Computed values

With r2SCAN, we obtain for SrFe$_{2}$O$_{4}$ (Pnma, No. 62) a net magnetic moment μ of 0.0 μB/atom.

Calculations on KLiBa$_{2}$Ir$_{2}$O$_{9}$ (P6$_{3}$/mmc, No. 194) with HSE06 yield a heat of formation of -1.6 eV atom⁻¹.

Calculations on zinc-blende YN (wavelength: 266, thickness: 1000, diameter: 30, bias: 2, gap: HSE06, bands: hse06) with AMSET (on HSE06's bands) yield an electron mobility in the photodiode of 485.4 cm² V⁻¹ s⁻¹ and a hole drift mobility in the photodiode of 44.6 cm² V⁻¹ s⁻¹.

With r²SCAN+rVV10, we obtain for the Be$_{2}$(NH$_{3}$)B$_{4}$N$_{4}$F$_{4}$ (0001) surface (R3, No. 146) a γ$_{surf}$ of 0.2 J m⁻².

With r2SCAN, we obtain for ZrNb$_{8}$ (R-3, No. 148) a heat of formation of 0.0 eV atom⁻¹.

Calculations on TaNb3C4 (Cmmm) with PBEsol yield an average volume per atom of 11 Å³ per atom.

With Boltzmann equation in PET-MAD, on a structure that the potential relaxed and DFT didn't, we obtain for CaTa3Ir2PtCuSn4 (R3m) (temperature: 300) an average κ$_{L}$ at 300 K (MLIP, BTE) of 5.04 W/m-K, a lattice thermal conductivity along the most conductive direction at 300 K from the Boltzmann transport equation with a machine-learned potential of 6.34 W/m-K, a lattice thermal conductivity along the least conductive direction at 300 K (BTE, machine-learned potential) of 2.44 W/m-K, a lattice thermal conductivity anisotropy ratio κ$_{max}$/κ$_{min}$ at 300 K (BTE, machine-learned potential) of 2.59, an average isotopically pure lattice thermal conductivity at 300 K (BTE, machine-learning potential) of 5.09 W/m-K and an average fractional linewidth Γ/ω at T = 300 K from the phonon BTE with an ML potential of 0.75 %.

Calculations on SnSiO$_{4}$ (Cmcm, No. 63) with r2SCAN yield a heat of formation of -2.3 eV atom⁻¹.